crystal, system, method, remark, isotropic ²⁵Mg hyperfine coupling a [MHz], axial ²⁵Mg hyperfine coupling b (A∥ = a + 2b) [MHz]
B1 magnesium oxide, "hydrogen–hydrogen complex (H(i)–H(i)), charge -1, spin 1/2, about D2h symmetry, nucleus: Mg with 1 H at 2.04 Å and 6 O at 2.04 to 2.19 Å, 2.04 Å from the atom with the most spin, mean of 4 alike", PBEsol on HSE06 geometries, this charge is never the stable one; the isotropic part lacks core polarization, -3.53, -0.79